Calculated properties

| Crystal | Space group | Method | Volume [Å³/atom] |
|---|---|---|---|
| NbCo<sub>5</sub>Ba<sub>6</sub>O<sub>17</sub> | P1 | r2SCAN+U | 13.8 |